Within r²SCAN+rVV10, a 4-atom Ir cluster on α-cristobalite SiO2(101) with 2.4 OSiMe3 and 2.4 OH per nm² (lowest flat-lying form) (remark: may include a change of the surface itself; an atom lies within the surface; the flat form isn't level) is found to have a shortest Ir-Ir distance within the cluster of 2.38 Å, a shortest distance to a surface H atom of 1.98 Å, a net Bader charge on the cluster of -0.10 e, a net Hirshfeld spin moment on the cluster of 1.8 μB and an adhesion energy against the free cluster frozen in this shape (positive if bound) of 3.34 eV.